Simulation summary

Sc2RuAl3 (P63/mmc) / r2SCAN+rVV10 / ρ: 4.41 g cm⁻³ / ΔE vs. competing phases: -56 meV atom⁻¹ / cohesive energy Ec: 5.08 eV atom⁻¹ / electronic DOS g(EF): 0.64 per eV per atom
cubic GdTl3 (Pm-3m) / r²SCAN / ρ: 11.94 g cm⁻³ / ΔE vs. competing phases: -20 meV atom⁻¹ / cohesive energy Ec: 2.87 eV atom⁻¹ / electronic DOS g(EF): 0.52 per eV per atom
monoclinic Ba4SI3 (P2/c) / r2SCAN+rVV10 / ρ: 5.10 g cm⁻³ / ΔE vs. competing phases: 21 meV atom⁻¹ / cohesive energy Ec: 3.83 eV atom⁻¹ / electronic DOS g(EF): 0.48 per eV per atom
monoclinic K3FeO3 (C2/m) / r²SCAN / ρ: 2.96 g cm⁻³ / ΔE vs. competing phases: 11 meV atom⁻¹ / cohesive energy Ec: 3.87 eV atom⁻¹
tetragonal HfAu (P4/nmm) / r²SCAN / ρ: 16.17 g cm⁻³ / ΔE vs. competing phases: -24 meV atom⁻¹ / cohesive energy Ec: 5.48 eV atom⁻¹ / electronic DOS g(EF): 0.47 per eV per atom
orthorhombic GeS (Cmc21) / r2SCAN+rVV10 / ρ: 4.06 g cm⁻³ / ΔE vs. competing phases: 29 meV atom⁻¹ / cohesive energy Ec: 3.84 eV atom⁻¹ [expt.: GeS (Pnma): cohesive energy 715 kJ/mol (heats of formation); GeS (amorphous): density 3.31 g/cm³ (freshly precipitated powder)]
monoclinic Ca2Pd4In3 (C2/m) / r²SCAN / ρ: 7.23 g cm⁻³ / ΔE vs. competing phases: 63 meV atom⁻¹ / cohesive energy Ec: 3.76 eV atom⁻¹ / electronic DOS g(EF): 0.45 per eV per atom
orthorhombic SrB4O7 (Pmn21) / r²SCAN / ρ: 4.01 g cm⁻³ / ΔE vs. competing phases: -24 meV atom⁻¹ / cohesive energy Ec: 6.69 eV atom⁻¹ [expt.: density 4.01 g/cm³ (orthorhombic, single crystal)]
Zn2GeS4 (I-4) / r²SCAN / ρ: 3.80 g cm⁻³ / ΔE vs. competing phases: 18 meV atom⁻¹
monoclinic Ca5VO6 (C2/m) / r²SCAN / ρ: 3.69 g cm⁻³ / ΔE vs. competing phases: 35 meV atom⁻¹ / cohesive energy Ec: 5.71 eV atom⁻¹
cubic K3VO4 (P213) / r²SCAN / ρ: 2.73 g cm⁻³ / ΔE vs. competing phases: 17 meV atom⁻¹ / cohesive energy Ec: 4.68 eV atom⁻¹
Mo2GaC MAX phase (P63/mmc) / r²SCAN / ρ: 8.58 g cm⁻³ / ΔE vs. competing phases: 46 meV atom⁻¹ / cohesive energy Ec: 5.55 eV atom⁻¹ / electronic DOS g(EF): 0.54 per eV per atom [expt.: density 8.79 g/cm³ (theoretical density from lattice parameters)]
GdRhTe (F-43m) / r²SCAN / ρ: 9.19 g cm⁻³ / ΔE vs. competing phases: -40 meV atom⁻¹ / cohesive energy Ec: 5.12 eV atom⁻¹
orthorhombic Ni2Rh (Immm) / r²SCAN / ρ: 10.31 g cm⁻³ / ΔE vs. competing phases: 6 meV atom⁻¹ / cohesive energy Ec: 4.89 eV atom⁻¹
tetragonal Sc2TeO6 (P42/mnm) / r²SCAN / ρ: 4.90 g cm⁻³ / ΔE vs. competing phases: 11 meV atom⁻¹ / cohesive energy Ec: 5.73 eV atom⁻¹
orthorhombic SmCrS3 (Pnma) / r2SCAN+rVV10 / ρ: 5.34 g cm⁻³ / ΔE vs. competing phases: -9 meV atom⁻¹
K2TeS2 (Cmc21) / r2SCAN+rVV10 / ρ: 3.13 g cm⁻³ / ΔE vs. competing phases: -27 meV atom⁻¹ / cohesive energy Ec: 3.08 eV atom⁻¹
monoclinic Ga2Si2O7 (P21/c) / r²SCAN / ρ: 4.24 g cm⁻³ / ΔE vs. competing phases: 32 meV atom⁻¹ / cohesive energy Ec: 5.74 eV atom⁻¹
BaSn2Bi (Cm) / r²SCAN / ρ: 7.26 g cm⁻³ / ΔE vs. competing phases: 60 meV atom⁻¹ / cohesive energy Ec: 3.21 eV atom⁻¹ / electronic DOS g(EF): 0.46 per eV per atom
cubic Sc6In2O (Fm-3m) / r²SCAN / ρ: 4.73 g cm⁻³ / ΔE vs. competing phases: 24 meV atom⁻¹ / cohesive energy Ec: 4.58 eV atom⁻¹ / electronic DOS g(EF): 0.72 per eV per atom
MgVB4 (P6/mmm) / r²SCAN / ρ: 3.77 g cm⁻³ / ΔE vs. competing phases: 13 meV atom⁻¹ / cohesive energy Ec: 5.66 eV atom⁻¹ / electronic DOS g(EF): 0.14 per eV per atom
monoclinic InVO2(SeO3)2 (Pm) / r2SCAN+rVV10 / ρ: 4.60 g cm⁻³ / ΔE vs. competing phases: -7 meV atom⁻¹ / cohesive energy Ec: 4.54 eV atom⁻¹ [expt.: density 4.498 g/cm³ (calculated from cell, X-ray diffraction)]
rhombohedral Sr3GeN3 (R-3) / r²SCAN / ρ: 4.73 g cm⁻³ / ΔE vs. competing phases: -2 meV atom⁻¹ / cohesive energy Ec: 4.17 eV atom⁻¹
cubic Hf3Ni3Sb4 (I-43d) / r²SCAN / ρ: 10.76 g cm⁻³ / ΔE vs. competing phases: 47 meV atom⁻¹ / cohesive energy Ec: 4.93 eV atom⁻¹